Simulation summary

According to ωB97M-V//ωB97X-D3(BJ), the gas-phase dissociation CuF(dmap) → CuF + dmap (dmap: 1-dimethylamino-2-propoxo) (remark: not checked against measurements) has a bond cleavage energy at 0 K of 3.39 eV.
According to ωB97M-V//ωB97X-D3(BJ), the reaction Ru(C4H6)(CO)2(g) → Ru(C4H6)(CO)(g) + CO(g) (ligand: butadiene) (remark: not checked against measurements) has a bond cleavage energy at 0 K of 1.74 eV.